| Formula | Space group | System | Method | Remark | Vacuum work function [eV] |
|---|---|---|---|---|---|
| orthorhombic InBi(010) | Pmmn, No. 59 | 8.5-Å-thick slab | DFT-LDA | doubtful | 4.45 |
| RuAl8 | - | (100) film, about 13 Å thick ({110} on the underlying cubic axes), with Ti for the outermost Al | HSE06 hybrid DFT | doubtful | 3.59 |
| hexagonal Y2Pt3Cu(10-10) | P6_3/mmc, No. 194 | 9.4-Å-thick slab | r2SCAN meta-GGA | - | 3.49 |
| hexagonal Hf4AuZnC2(11-20) | P-6m2, No. 187 | 8.1-Å-thick slab | DFT (PBEsol) | - | 3.41 |
| trigonal AuCu5Sn6(11-20) | P-31m, No. 162 | 3.6-Å-thick slab | r2SCAN meta-GGA | - | 4.43 |
| cubic Pd3In(311) | Pm-3m, No. 221 | 4.8-Å-thick slab | r2SCAN+SOC | - | 4.59 |
| monoclinic Fe4Pt2Pd2Ni(100) | C2/m, No. 12 | 16.1-Å-thick slab | r2SCAN meta-GGA | - | 4.42 |
| monoclinic Au2Pd3Sn2(100) | C2/m, No. 12 | 9.0-Å-thick slab | r2SCAN+SOC | - | 4.63 |
| monoclinic Ni6AuZn5(001) | P2/m, No. 10 | 6.2-Å-thick slab | vdW-DF-cx | doubtful: the cell's symmetry or starting geometry may have kept it from a lower structure | 4.74 |
| trigonal Ca2Pd6Sn(0001) | P-3m1, No. 164 | 17.9-Å-thick slab | r2SCAN meta-GGA | - | 4.50 |
| Ni2AgIn2 | - | (0001) film, about 10 Å thick (on the ordered crystal's own axes), with Al for the outermost In | r2SCAN meta-GGA | - | 4.56 |
| tetragonal Ti2Pd2GaBi(110) | I-42d, No. 122 | 6.5-Å-thick slab | r2SCAN+D3(BJ) | - | 4.15 |
| Pd2AuBi | - | thin (110)-oriented layer, approximately 9 Å thick, with Cu on the outermost Au sites | r2SCAN meta-GGA | - | 4.53 |
| CrNi4 | I4/m | (110) surface, 11.7 Å film | r2SCAN meta-GGA | - | 4.50 |
| orthorhombic HfMoGe(001) | Pnma, No. 62 | 8.3-Å-thick slab | DFT (PBEsol) | - | 4.41 |
| tetragonal Ti5MnRh4(101) | P4/mmm, No. 123 | 8.7-Å-thick slab | DFT (PBEsol) | - | 3.82 |
| orthorhombic WAs2(010) | Cmc2_1, No. 36 | 11.7-Å-thick slab | MS-B86bl | - | 4.73 |
| monoclinic Zr2NiCu(001) | P2_1/m, No. 11 | 11.9-Å-thick slab | vdW-DF-C09 | - | 2.62 |
| CoNi2Al2 | - | (10-11) film, about 9 Å thick (on the ordered crystal's own axes), with Si for the outermost Al | HSE06 hybrid DFT | doubtful | 4.40 |
| monoclinic ordered Ga0.5Al0.5As0.5Sb0.5(010) | Cm, No. 8 | 8.0-Å-thick slab | DFT-LDA | - | 4.80 |
| triclinic Ta2Mo9(100) | P-1, No. 2 | 15.5-Å-thick slab | HSE06 hybrid DFT | - | 4.08 |
| orthorhombic PuSi(001) | Pnma, No. 62 | 5.6-Å-thick slab | GAM | - | 3.42 |
| YbPdZn | - | thin (001)-oriented layer, approximately 8 Å thick, with Ce on the outermost Yb sites | LDA+SOC | - | 2.98 |
| orthorhombic ZrCoGe(001) | Pnma, No. 62 | 10.7-Å-thick slab | r2SCAN meta-GGA | - | 3.40 |
| tetragonal Mn4FeAl5(110) | P4/mmm, No. 123 | 7.9-Å-thick slab | r2SCAN meta-GGA | - | 4.73 |
| monoclinic Ta5Ru(100) | C2/m, No. 12 | 19.4-Å-thick slab | DFT (PBEsol) | - | 4.11 |
| YCu2Ga2 | P4/nmm | (100) surface, 8.1 Å film | HSE06 hybrid DFT | - | 4.10 |
| tetragonal ordered W0.1Mo0.9(110) | P4/mmm, No. 123 | 8.9-Å-thick slab | r2SCAN meta-GGA | - | 4.63 |
| orthorhombic GeSiCSn(010) | Pmm2, No. 25 | 16.9-Å-thick slab | HSE06 hybrid DFT | doubtful | 4.48 |
| monoclinic Nb2WMo8(001) | C2/m, No. 12 | 6.8-Å-thick slab | r2SCAN+rVV10 | - | 3.75 |
| MgZrAl | P-62m | (10-10) surface, 20.4 Å film | r2SCAN meta-GGA | - | 3.88 |
| Ti4Mo | I4/m | (101) surface, 8.7 Å film | HSEsol | - | 3.72 |